First-principles data

Formula & Space group & Case & Functional & Remark & Result \\
\hline
(111) face of silicon in which each topmost atom carries one CH$_{3}$ & - & F atom (in BF2; bonded to B; one of 2 alike) of reacted BF3 (split into CH3BF2 (with CH3 from the slab, with no bond to the surface) and F (on Si)), coverage 0.87 per nm² & r2SCAN ΔSCF on r2SCAN+rVV10 geometries & not checked against measurements; other products may be lower & core-level F 1s binding-energy shift (relative to F bonded to B in gaseous BF3) -2.99 eV; initial-state part of the F 1s shift (relative to F bonded to B in gaseous BF3) -1.17 eV; final-state (screening) part of the F 1s shift (relative to F bonded to B in gaseous BF3) -1.82 eV \\
alpha-quartz SiO2 & P3221 & F on O's site next to a vacancy of Si, charge -3, atom: F with 1 Si at 1.58 Å, part of the defect & PBEsol ΔSCF on r2SCAN geometries & such values missed their lab check, which had only other elements; an unsure alignment & core-level F 1s binding-energy shift (relative to F on O's site at charge +1) -5.86 eV \\
a-HfO$_{2}$ (6.7 OH/nm²) & - & F atom (bonded to Hf, and to Hf of the surface; one of 3 alike) of intact adsorbed HfF4, coverage 0.84 per nm² & HSE06 ΔSCF on r2SCAN+rVV10 geometries & not checked against measurements; one small patch, and a learned potential made the glass & core-level F 1s binding-energy shift (relative to F bonded to Hf in gaseous HfF4) -3.30 eV \\
(110) surface of molybdenum with a 2×1 superstructure of oxygen in threefold hollows at half-monolayer coverage & - & F atom (bonded to C; one of 3 alike) of intact adsorbed CF3COOH, coverage 0.89 per nm² & r2SCAN ΔSCF on r2SCAN+rVV10 geometries & not checked against measurements; at best metastable, as a reacted form is lower & core-level F 1s binding-energy shift (relative to F bonded to C in gaseous CF3COOH, after adding the adsorbate-free surface's work function) -1.21 eV; initial-state part of the F 1s shift (relative to F bonded to C in gaseous CF3COOH, after adding the adsorbate-free surface's work function) 0.62 eV; final-state (screening) part of the F 1s shift (relative to F bonded to C in gaseous CF3COOH, after adding the adsorbate-free surface's work function) -1.83 eV \\